DFT results

Compound & Symmetry & Theory & Average linear thermal expansion coefficient at 300 K (machine-learning potential) [×10⁻⁶ K⁻¹] & Grüneisen γ (300 K, ML potential) & Axial thermal expansivity along a at T = 300 K using a machine-learned force field [×10⁻⁶ K⁻¹] & αb (300 K, MLIP) [×10⁻⁶ K⁻¹] & αc (300 K, MLIP) [×10⁻⁶ K⁻¹] \\
\hline
tetragonal NaTlBi2 & P4/mmm, No. 123 & PET-OMAD, quasi-harmonic to first order (on a structure that the potential relaxed and DFT didn't) & 28.3 & 2.06 & 17.7 & 17.7 & 49.3 \\